DFT results

crystal & symmetry & case & functional & remark & result \\
\hline
ordered Hf$_{0.5}$Zr$_{0.5}$O$_2$ & Pc & (V$_\text{O}$ + V$_\text{O}$) complex, on the O site with 2 Hf + 1 Zr neighbours at a mean 2.11 Å and the O site with 2 Hf + 2 Zr neighbours at a mean 2.19 Å, net spin 1 μB at charge +3 and 0 μB at charge +2, metastable configuration at charge +3 & DFT (r2SCAN) & one charge is never the lowest (negative U); the pair isn't bound at some charges; this method missed its lab check & (2+/3+) thermodynamic transition level above the valence band edge 2.80 eV; (2+/3+) thermodynamic transition level below the conduction band edge 1.66 eV \\
ordered AlSb$_{0.125}$As$_{0.875}$ & F-43m & Ta$_\text{i}$, ordered alloy & hybrid DFT (HSE06) & a lower state may be missing; spin-orbit coupling matters here, and is left out; less sure for a partly filled d or f shell; this method missed its lab check & (1+/2+) thermodynamic transition level above the valence band edge 0.89 eV; (1+/2+) thermodynamic transition level below the conduction band edge 0.77 eV; (0/1+) thermodynamic transition level above the valence band edge 1.36 eV; (0/1+) thermodynamic transition level below the conduction band edge 0.30 eV \\